r²SCAN molecular dynamics run on (1̄11) facet of monoclinic HfO₂, bare before replacement of O by 2 F at 5.3 nm⁻², recoil ejection of HfF from the surface, HfF launched outward along the surface normal with 20.54 eV, all its atoms at one velocity, 3 Hf-O and 4 Hf-F surface bonds, Hf 1.86 Å below the highest atom, 1.31 nm² cell at 0 K, single run, the outgoing fragment being the kicked atoms with any ligands still hanging on, minus any that broke away (remark: may be off, as the trajectory didn't conserve energy well) finished: surface-ward force on the departing fragment at 13.13 fs = 3.70 eV/Å, surface-ward force on the departing fragment at 23.66 fs = 5.56 eV/Å, surface-ward force on the departing fragment at 37.04 fs = 7.25 eV/Å, surface-ward force on the departing fragment at 51.36 fs = 7.73 eV/Å, surface-ward force on the departing fragment at 68.49 fs = 4.32 eV/Å, surface-ward force on the departing fragment at 88.5 fs = 5.69 eV/Å
ωB97M-V//r²SCAN+rVV10 with a CCSD(T) cluster correction run on α-cristobalite SiO₂(101) with 4.9 single Si-OH groups per nm², etch step (*O)2(*S)SiF + HF(g) + NH3(g) → (*O)(*S)SiF2 + *OH + NH3(g) (HF breaking the Si-O back bond, with NH3 as the proton's relay; S in place of one of the site's O neighbours), cell area 1.63 nm² (remark: not checked against measurements) finished: overall reaction energy, separated reactants to separated products = 0.11 eV
r2SCAN meta-GGA run on cubic ruthenium monoaluminide (RuAl) (Pm3̄m, #221), Rh atom occupying a Ru lattice site (RhRu), chemical potentials bounded by the elemental phases or spontaneous vacancy formation, competing compounds not considered (remark: not checked against measurements) finished: defect formation energy of dissolved Rh, Ru-rich chemical potentials, bulk Rh reference = -1.08 eV, defect formation energy of dissolved Rh, Al-rich chemical potentials, bulk Rh reference = -2.50 eV
LAK ΔSCF on r²SCAN geometries run on amorphous mixed oxide of indium, gallium and zinc in the atomic proportions 1:3:6, Zn atom (with a share of the trapped electrons; neighbours O at 1.85, 1.85 and 1.99 Å; nearest metal Ga at 2.83 Å; 2.65 Å from the defect) at an O vacancy (charge 0; the missing O was bonded to 4 Zn; nearest metals Zn at 1.6 Å, Zn at 1.8 Å, Zn at 1.9 Å, Zn at 2.6 Å and Ga at 3.5 Å) (remark: not checked against measurements; a learned potential made the glass) finished: E_B(Zn 2p) − ⟨E_B(Zn 2p, defect-free film)⟩ = 0.41 eV
RPBE//rev-vdW-DF2 run on reaction Al(CH3)2Cl* → Al(CH3)2* + Cl* on Al-terminated θ-CuAl2(001) precovered with 2.2 dmap per nm², 1.83 nm² cell, dmap: 1-dimethylamino-2-propoxide (remark: the surface itself rearranges; getting through the layer probably has a higher barrier; it binds differently on the clean surface; the clean surface's cell may differ in width) finished: ΔΔE_TS (covered − clean, each vs. gas phase) = 0.80 eV
HSE06 ΔSCF on r²SCAN geometries run on a-Ga-Zn-O (cation ratio Ga:Zn = 2:1), Ga atom (neighbours O at 1.78, 1.85, 1.86 and 1.90 Å; nearest metal Ga at 2.85 Å), defect-free, melt-quenched sample 7 (remark: not checked against measurements; a learned potential made the glass) finished: E_B(Ga 2p) − ⟨E_B(Ga 2p, defect-free film)⟩ = -0.02 eV
binary-encounter-Bethe (BEB) theory on G0W0 levels//ωB97X-D3(BJ) run on gaseous BHBr, name: bromohydridoboron (remark: not checked against measurements) finished: position of the maximum in the electron ionisation cross-section = 62 eV
r²SCAN + Landauer transport run on H impurity at the fcc Cu Σ9 (114)[11̄0] symmetric tilt GB, interstitial solute, areal density 0.92 nm⁻² (remark: this method missed its lab check on pure metals' clean boundaries; a lower structure may exist; may not be converged) finished: solute-induced increase in specific grain boundary resistance = 0.017 fΩ m², specific resistance = 0.135 fΩ m², average electron reflection coefficient = 13.3 %, specific Landauer conductance (per unit area) = 0.9824 ×10¹⁵ S/m²
harmonic transition-state theory on RPBE//rev-vdW-DF2 run on reaction Mo(PhEt)2* + O* → Mo(PhEt)* + cyclo[C(CH2CH3)CHCH(O)CHCHCH]* on Mo(111), PhEt: ethylbenzene (remark: an adsorbate's ring lies on the surface, and has nearly left its metal; the barrier may be far too high, as the path may not begin at the reactant's lowest pose; only an estimate, as no saddle converged) finished: log10 of the forward rate constant in site⁻¹ s⁻¹ at 200 °C and unit coverages = 7.6, log10 of the forward rate constant in site⁻¹ s⁻¹ at 300 °C and unit coverages = 8.4, log10 of the forward rate constant in site⁻¹ s⁻¹ at 400 °C and unit coverages = 9.0
optB86b-vdW on r²SCAN geometries run on orthorhombic iridium monosilicide (IrSi) (Pnma, #62), vacancy-mediated Sn diffusion, at a Si lattice site with a paired Si vacancy, cell axes ordered b < a < c (remark: not checked against measurements) finished: solute–vacancy binding enthalpy at 0 K (positive when the pair is bound) = 0.38 eV
r²SCAN on r²SCAN+rVV10 geometries run on bare GaN(10-10), C atom (bonded to H, O and 2 C) of intact adsorbed iPrOH, coverage 1.01 per nm² (remark: at best metastable, as a reacted form is lower) finished: net Bader charge of the carbon atom in the ground state = 0.48 e, Bader charge of C with the core hole (hole charge included) = -0.59 e, screening electrons gained by the adsorbate with the core hole (Bader count, which overstates charge transfer) = 0.17
RPBE//rev-vdW-DF2 run on SiHCl2 adsorbed on Ru/Si-terminated CsCl-type RuSi(110) precovered with 2.1 tmm per nm², 0.97 nm² cell, tmm: trimethylenemethane (remark: the same calculation in rev-vdW-DF2 missed its lab check on clean surfaces) finished: reaction energy to form it from the gases HCl, SiH₄ and H₂ = -1.92 eV, change in adsorption energy relative to the clean surface (positive = weaker binding) = 0.24 eV
r2SCAN meta-GGA run on substitutional Nb on the Al site at the Σ3 (111)[11̄0] symmetric tilt grain boundary of CsCl-type RhAl, one segregated atom for every 0.61 nm² of boundary (remark: not checked against measurements; the fracture surfaces are metastable) finished: Rice-Wang change in work of separation per solute atom, solute at its most stable site on either fracture surface (negative if embrittling) = -1.16 eV, change in ideal work of separation per area, solute in its most stable free-surface site on either side = -0.30 J/m2, free-surface segregation energy ΔE_seg^FS in RhAl, relative to the solute on a substitutional bulk site, for the most stable site on either fracture surface (negative = segregation favored) = -1.57 eV
r2SCAN meta-GGA run on cubic platinum dialuminide (PtAl₂) (Fm3̄m, #225), fluorite structure, uniaxial compression along [100], other stress components relaxed (remark: past the first instability in r2SCAN) finished: lowest phonon frequency at 12% compressive strain (small-supercell wavevectors, translational modes excluded, negative if imaginary) = 1.12 THz, lowest phonon frequency at 20% compressive strain (small-supercell wavevectors, translational modes excluded, negative if imaginary) = -2.80 THz, lowest phonon frequency at 30% compressive strain (small-supercell wavevectors, translational modes excluded, negative if imaginary) = -9.14 THz
HSE06 hybrid DFT run on monoclinic zirconium oxide, F–Al complex (Fᵢ–Al_Zr), charge -1, spin 1/2, about C1 symmetry, nucleus: O with 3 Zr at 2.06 to 2.15 Å, 2.49 Å from the atom with the most spin (remark: this charge is never the stable one) finished: atomic p spin population ρ_p (PAW sphere) = 0.029 electrons
r²SCAN+rVV10//rev-vdW-DF2 run on reaction Rh(acac)(cod)* → Rh(cyclo[CCH2CH2CHCHCH2CH2CH])(acac)* + H* on Rh(211), acac: acetylacetonate, cod: 1,5-cyclooctadiene (remark: the same calculation in rev-vdW-DF2 missed its lab check; the slab's lower magnetic state isn't used) finished: activation energy (E_a) relative to the adsorbed reactant state = 0.30 eV, apparent activation energy relative to the gas-phase reactant = -3.96 eV
r²SCAN+rVV10 run on (011̄2)-oriented InF₃ surface, reaction In(CH3CN)* + 3 F* → In vacancy + InF3(CH3CN)(g) at a top In atom (originally bonded to 6 F), cell area 1.17 nm² (remark: not checked against measurements) finished: etch product desorption energy = 4.76 eV
DD-PBE0 on HSE06 geometries run on hexagonal lanthanum(III) oxide (P3̄m1, #164), N–Al complex (NO–AlLa), charge 0, spin 1/2, on the O site with 6 La at a mean 2.73 Å, about Cs symmetry, nucleus: La with 6 O at 2.39 to 2.74 Å and 1 N at 2.43 Å, 2.43 Å from the atom with the most spin (remark: this charge is never the stable one; the isotropic part lacks core polarization) finished: A_iso(¹³⁹La) = 260 MHz, anisotropic ¹³⁹La hyperfine coupling constant b (A∥ = a + 2b) = 61.8 MHz
rev-vdW-DF2 run on ZrSe₂-supported ZrSSe layer (Se-Zr-S bottom to top) in AbC CbA registry, site letters run upward, cations lowercase and anions uppercase, layers constrained to equal in-plane lattice constants (remark: not checked against measurements) finished: potential step (top vacuum minus bottom vacuum) = 72.5 mV
a mean-field microkinetic model on RPBE//rev-vdW-DF2 (worse than guessing on published processes) run on Ru(chd)(CO)₃/NH₃ thermal ALD process for Ru on Ru(101̄5), doses: 10 Pa for 2 s then 100 Pa for 10 s, with 5 s purges, chd: 1,3-cyclohexadiene (remark: this model missed its lab check; every site acts as a step edge in the model; the precursor already loosens a ligand as it lands; the model has no sink for the precursor's carbon, so any that stays limits growth) finished: lower bound of the atomic layer deposition temperature window, scanned over 50–400 °C = 150 °C
HSE06 hybrid DFT run on cubic ordered In₀.₂₅Al₀.₇₅P (P4̄3m, #215), H interstitial (Hᵢ), atomically ordered alloy (remark: a lower state may be missing; the host's gap may be too narrow) finished: transition level (+/-) above E_v = 1.35 eV, transition level (+/-) below E_c = 1.06 eV
ωB97M-V/SMD//B3LYP-D4 run on first intermediate in the aqueous cleavage of the Zn-O bond of Zn(OH)(H2O)2-OZn(OH)(H2O)2 (a cluster model of an oxide of In, Ga, Zn or Sn, such as IGZO or ITO) by oxalic acid, 3 further explicit waters, etchant at 1 mol/L, a path on which the metal first binds the new group; at this point: with the bond whole and a new group other than water on the metal finished: WBI of the Zn–O bond to the leaving group = 0.19
PW6B95-D3(BJ)//ωB97X-D3(BJ) run on gas-phase addition MoO₂(C5H7O2)2 + CH₃OH → MoO(CH₃O)(C5H7O2)2(OH), acac: acetylacetonate (remark: not checked against measurements; part of the path wasn't followed, so the barrier may be higher) finished: H(TS) − H(separated reactants) at 298 K on the singlet (S = 0) surface = 95.4 kJ mol⁻¹
HSE06 on r²SCAN geometries run on a-In-Zn-O (cation ratio In:Zn = 1:2), O atom (bonded to 2 In and 2 Zn; 2.81 Å from the defect) at an O vacancy holding one H (charge -1; as H on metal; the missing O was bonded to 5 Zn; nearest metals Zn at 1.8 Å, Zn at 1.9 Å, Zn at 2.1 Å, Zn at 2.2 Å and Zn at 2.3 Å) (remark: such values missed their lab check; a learned potential made the glass; it may ionize in a larger cell; metals trap two of the electrons, and in HSE06 such forms are almost never as stable as charge +1) finished: nuclear quadrupole coupling constant C_Q of ¹⁷O = -1.42 MHz
r2SCAN meta-GGA run on CuAu-type In₀.₅Ga₀.₅As, H–S complex (Hᵢ–S_As), In and Ga in alternate (001) planes (the real alloy is mostly random), charge 0, Cs symmetry, atom: the defect's S, with 1 Ga and 2 In as neighbours finished: Einstein wavenumber ν̃_E in the stiffest direction with the remaining atoms held fixed = 266 cm^-1, Einstein-oscillator wavenumber ν̃_E for one atom vibrating along its second-stiffest axis in an otherwise rigid lattice = 262 cm^-1, Einstein-oscillator wavenumber ν̃_E for one atom vibrating along its axis of smallest force constant in an otherwise rigid lattice = 176 cm^-1
PBEsol on HSE06 geometries run on zinc monoxide (ZnO), Pd atom occupying a Zn lattice site (PdZn), charge +1, spin 3/2, about C3v symmetry, nucleus: Pd with 4 O at 2.03 to 2.06 Å, part of the defect and with the most spin (remark: transition-metal guests' couplings missed their lab check; the orbital term is left out, and may be large) finished: ¹⁰⁵Pd axial hyperfine constant b (with A∥ = a + 2b) = 1.36 MHz
r²SCAN with HSE06 band edges run on LiNbO3-type lithium metatantalate, Ag interstitial (Agᵢ) (remark: a lower state may be missing; a charge may not be stable; the guest may have taken a host atom's site) finished: zero-phonon line energy E_ZPL for capture of an electron by the defect with charge +2 = 3.62 eV, lattice relaxation energy for electron capture by the +2 charge state = 1.20 eV, mean energy of the phonons coupled to electron capture by a center of charge +2 = 54 meV, lower bound on the Huang–Rhys factor S for electron capture in charge state +2 = 22.1, classical barrier for nonradiative electron capture in the +2 charge state = 1.22 eV, FWHM at room temperature of the luminescence from electron capture by a centre of charge +2 = 0.68 eV
G0W0@ωB97X-D3(BJ)//ωB97X-D3(BJ) run on gaseous Ir(hfac)(cod), name: (1,5-cyclooctadiene)(hexafluoroacetylacetonato)iridium (remark: not checked against measurements) finished: E_B of occupied level 1 (numbered from the HOMO, degenerate levels grouped) = 7.6 eV, E_B of occupied level 2 (numbered from the HOMO, degenerate levels grouped) = 8.2 eV, E_B of occupied level 3 (numbered from the HOMO, degenerate levels grouped) = 8.8 eV, E_B of occupied level 4 (numbered from the HOMO, degenerate levels grouped) = 10.0 eV, E_B of occupied level 5 (numbered from the HOMO, degenerate levels grouped) = 10.2 eV, E_B of occupied level 6 (numbered from the HOMO, degenerate levels grouped) = 11.5 eV
r²SCAN+rVV10 run on SiMe3Cl adsorbed on fluorinated rutile GeO2(110), with 5.6 terminal F and 5.6 bridging F per nm², molecular adsorbate, areal density 0.93 nm⁻² finished: surface deformation energy = 0.01 eV, molecular deformation energy on adsorption = 0.01 eV, interaction energy of the deformed adsorbate and surface = -0.45 eV, E_ads,nl (nonlocal dispersion part of the adsorption energy) = -0.30 eV
r2SCAN meta-GGA run on ZrB2 (P6/mmm), C trapped at a vacancy of B, C next to 3 B, including the vacancy's formation, C taken from CH4 with release of H2, removed B referred to the pure element (remark: not checked against measurements) finished: solution energy without ZPE correction = 3.14 eV, ZPE-corrected solution energy = 2.57 eV
r2SCAN meta-GGA run on a-In-Ga-O (cation ratio In:Ga = 2:1), O atom (bonded to 3 In and 1 Ga; 3.89 Å from the defect) at an O vacancy (charge 0; the missing O was bonded to 2 In and 1 Ga; nearest metals In at 1.7 Å, Ga at 1.9 Å, In at 2.4 Å, In at 3.4 Å and In at 3.4 Å) (remark: such values missed their lab check; a learned potential made the glass; it may ionize in a larger cell) finished: nuclear quadrupole coupling constant C_Q of ¹⁷O = -3.44 MHz, EFG asymmetry parameter η = 0.69
HSE06-D3(BJ)//r²SCAN+rVV10 run on H-terminated Ge(111) (one H per surface Ge atom), etch step (*Ge)Ge(OH)3 + H2O(g) → *GeH + Ge(OH)4(g) (H2O breaking the last Ge-Ge back bond; once the site has reacted with 2 H2O), in-plane cell area of 1.25 nm² (remark: its k-points omit Γ, so the gap may be too wide) finished: theoretical initial thin-slab band gap including surface states = 1.86 eV, position of the slab's highest filled level prior to reaction, with the vacuum level set to zero = -4.92 eV, lowest unoccupied orbital energy of the initial slab on the absolute vacuum scale = -3.06 eV, theoretical E_gap (thin slab, incl. surface states, TS) = 1.61 eV